We ran HSE06 band edges on the r2SCAN+rVV10 line-up on a shorted capacitor of polar (Pca21) ZrO2 (001) between Ta(110) electrodes (8 cation planes thick, bcc Ta strained to fit the film, abrupt single-domain model, polarization counted from cubic fluorite) (remark: this method missed its lab check) and found that its φBn at the interface where P points from the film into the electrode is 1.84 eV.

We ran PBEsol with a finer k-mesh on r2SCAN+rVV10 geometries on a shorted metal-ferroelectric-metal structure of Pca2_1 Hf0.5Zr0.5O2(001) with O-terminated RuO2(100) as top and bottom electrodes (8 cation planes thick, ordered alloy, rutile RuO2 strained to fit the film, abrupt single-domain model, polarization counted from cubic fluorite, with 1 O removed for each outermost cation at its top interface, polarized toward the top interface) (remark: the same calculation in HSE06 missed its lab check; an electrode reconstructed) and found that its conduction-band offset from the electrode Fermi level (P away from the interface) is 3.06 eV, its φBn at the interface where P points from the film into the electrode is 2.05 eV, its Φp (P pointing away from the interface) is 1.00 eV and its p-type SBH (polarization into the interface) is 2.01 eV.